Computed values

## x = 1.5 composition of a-SiOₓ modeled by Si44O66, reaction Si-O + NH3 → Si-NH2 + H-O of one molecule with one Si-O bond, at one 1.62 Å bond picked as typical, with the attacked Si bonded to 3 O and 1 Si, and the leaving O to 2 Si at an angle of 150° to the bond, with the molecule beside it, before it reacts
r2SCAN+rVV10 results
remark: the glass is a bond-switching model
Si–O distance for the scissile bond (attacked to departing atom): 1.61 Å
distance between the attacked Si and the N of the molecule: 3.74 Å
N(molecule)–H(transferred) distance: 1.02 Å
distance between the leaving-group oxygen and the transferring hydrogen: 3.05 Å

## hafnia (Pca2_1), Zr substitutional on Hf complexed with a Ta substitutional on Hf, q = -1, S = 1, approximate C1 symmetry
r2SCAN on HSE06 geometries results
remark: the electron may be partly the host's own
total spin population on the Hf atoms: 0.18 electrons
total spin population on the O atoms: 0.51 electrons
total spin population on the Ta atoms: 1.24 electrons
total spin population on the Zr atoms: 0.07 electrons

## reconstructed F-terminated a-SiO2 surface, one impact of a neutral 25 eV Xe atom, normal incidence, impact line 0.56 Å from a F atom 1.4 Å below the top and 0.92 Å from a Si atom 2.3 Å below the top, slab at 0 K
RPBE on r2SCAN geometries results
remark: not checked against measurements; the slab is thin for this impact; one trajectory, not a mean; a learned potential made the glass
net energy change of the relaxed slab plus any departed species at rest, relative to the pristine slab and the free projectile: 3.71 eV

## GaAs(100)-(2×2), ending in As-S pairs, band of the As-S stretch of S bonded to As and two Ga (one mode per cell), 1.3 nm² cell
GGA-PBEsol results
average length of the stretching bonds: 2.343 Å

## transfer of the cyclic ligand from Mo(cyclo[CCHCHCHCHCH])* to the Si-terminated Mo5Si3(110) surface, leaving a bare Mo adatom
r2SCAN+rVV10//rev-vdW-DF2 results
remark: this method puts whole depositions too far uphill
reaction energy E_rxn, non-interacting separate adsorbates: 1.55 eV

## unfunctionalized RuAl(110), ordered monolayer of the carboxylic acid C12H24O3 (R-COOH → RCOO* + ½ H2, R = 11-hydroxyundecyl), surface density 3.19 molecules per nm², 2 in each cell
rev-vdW-DF2 results
remark: this kind of calculation missed its lab check; r2SCAN+rVV10's magnetism here may be an artefact; such tilts were far too large
average tail tilt angle from the surface normal: 57.5 degrees

## sapphire (aluminum oxide), Zr substitutional on Al complexed with a La substitutional on Al, lowest-energy configuration for each charge state
HSE results
remark: the supercell may bias an open shell's anisotropy; not checked against measurements
lowest of the three principal elastic dipole components, charge -1, Fermi level pinned to the VBM (positive = lattice dilation): 38.0 eV
middle eigenvalue of the elastic dipole tensor, charge state -1, E_F at the valence band maximum (positive for lattice expansion): 58.5 eV
most positive principal value of the elastic dipole tensor for charge state -1, Fermi level pinned at the VBM (positive for an expansive defect): 68.2 eV

## a-In–Ga–Zn–O with cation ratio In:Ga:Zn = 5:1:6, O atom (neighbours Zn at 1.94 Å (which has 4 O), Zn at 1.94 Å (4 O), In at 2.14 Å (6 O); 3.61 Å from the defect) at an O vacancy (charge 0; the missing O was bonded to 1 In and 3 Zn; nearest metals In at 1.8 Å, Zn at 1.9 Å, Zn at 2.1 Å, Zn at 2.7 Å and Zn at 3.7 Å)
LAK with a full core hole on r2SCAN geometries results
remark: such values missed their lab check; a learned potential made the glass
O K-edge onset energy relative to that of the same atom in the defect-free cell: -0.08 eV
O K-edge absorption centroid shift relative to the same atom without the defect: 0.34 eV